crystal	space group	system	method	remark	defect formation energy [eV]
zincblende GaN	-	neutral H at an interstitial site (H_i), 32-atom simulation cell, Ga-rich chemical potentials	SevenNet-0 (machine-learned potential)	-	1.8
SnPtS2Se2	P3m1	neutral Pt-on-S antisite (Pt_S) (next to 3 Sn), 24-atom supercell, elemental reference states	PET-MAD-S 1.6 (machine-learned potential)	doubtful: it includes the strain energy of another functional's geometry	1.8
YAl2	Fd-3m	neutral B at an interstitial site (B_i), 24-atom simulation cell, Y-rich chemical potentials	MACE-MPA-0 (machine-learned potential)	-	2.0
GaAl4Sb5	R3m	neutral Ga-on-Al antisite (Ga_Al) (site 2 of 4), 40-atom supercell, elemental reference states	LDA	doubtful: it includes the strain energy of another functional's geometry	0.1
Ti4C3N	Pm-3m	neutral C self-interstitial (C_i), 32-atom supercell, elemental reference states	SevenNet-0 (machine-learned potential)	-	3.0
zincblende SiC	-	neutral vacancy on the C sublattice (V_C), 32-atom simulation cell, Si-rich chemical potentials	GGA-PBE	doubtful: it includes the strain energy of another functional's geometry	4.2
B11 ZrAg	P4/nmm	neutral vacancy on the Zr sublattice (V_Zr), 32-atom simulation cell, Zr-rich chemical potentials	GGA-PBEsol	-	2.9
NbV3O8	Cmmm	neutral vacancy on the vanadium sublattice (v_V) (site 1 of 2), 24-atom supercell, elemental reference states	GGA-PBEsol	-	4.8
NbWAlC	P-6m2	neutral Nb-on-W antisite (Nb_W), 32-atom supercell, elemental reference states	PET-MAD-S 1.6 (machine-learned potential)	-	-1.3
AgAlO2	P63/mmc	neutral H interstitial, 32-atom cell, from the pure elements	PET-OMat-S (machine-learned potential)	-	1.4
Ti2PtNiSi2	Pmn21	neutral Pt-on-Ti antisite (11-fold site), 24-atom cell, from the pure elements	PET-OMAD-S (machine-learned potential)	-	1.5
Sr2RuNbO6	I4/m	neutral vacancy on the O sublattice (V_O) (6-fold site), 30-atom supercell, elemental reference states	GGA-PBEsol	-	5.0